## C3Si5(11-20) slab [R3m], 4.8 Å thick layer
DFT-PBE results
surface energy σ: 1.4 J/m²